We ran WC on AsIn8Mg4Sb3 in Cm and found that its formation energy is -0.1 eV/atom.
We ran PBE on the CoCu2 (001) surface in I4/mmm (11.2 Å thick film) and found that its mean distance to the nearest neighbour is 2.497 Å, its distance between the film's outermost nuclei is 9.271 Å and its shortest distance between two atoms is 2.497 Å.
We ran MACE-MPA-0 (machine-learned potential) on GeO6SiSn in P1 and found that its volume is 15 Å³/atom.
When CoHfNiSi2 in I-4m2 is calculated with LDA, the density of states within about 0.2 eV of the Fermi level is 0.785 states/eV per atom, the spin polarisation near the Fermi level is 1.11 % and the largest spin moment on one atom is 0.072 μB.
When C2HfTa in P4/mmm is calculated with PBEsol (remark: without LO-TO splitting), the highest zone-center phonon frequency is 645 cm-1.
When the (001) surface of Zn2As3I in C2/c (7.7 Å film) is calculated with PET-MAD-S 1.6 (machine-learned potential), the surface energy is 0.8 J/m2.
We ran PBE on a 2D slab of Ga2InSe3 and found that its electron affinity is 3.8 eV.
When the Al2AsGa2Sb3 (11-20) surface in R3m (10.8 Å thick film) is calculated with rev-vdW-DF2 (remark: doubtful: it includes the strain energy of another functional's geometry), the surface energy is 0.6 J/m2.